At the BLYP level, Cu2ZnHfS4 (space group P-42m, No. 111) shows a formation energy from the elements of -0.89 eV atom⁻¹.
According to MACE-MPA-0 (machine-learned potential), ordered Zr2FePtSb1.5As0.5 (space group C2, No. 5) has a formation energy from the elements of -0.75 eV atom⁻¹.